Simulation summary

Formula	Space group	System	Functional	Result
SnGe2 (tin germanide)	P6/mmm	-	GFN1-xTB (tight binding)	volume per atom 17.9 Å^3/atom
yttrium monosulfide	Fm-3m	lattice fixed to that of LaS	LDA	DOS within ~0.2 eV of EF 0.555 states/eV per atom; average electron speed at the Fermi level 7.440 10⁵ m/s